gas-phase reaction In(MeCp) → In + MeCp / PBE0-D3(BJ) / shortest In-C bond to the ligand that leaves, measured in the reactant before dissociation: 2.600 angstrom / longest In–C distance to the leaving group in the reactant: 2.630 angstrom / total Wiberg-Mayer bond order to the leaving ligand: 1.15 / q_Bader(leaving ligand) in the reactant: -0.53 e / electronic dissociation energy with fragments kept at their geometries in the reactant: 334 kJ/mol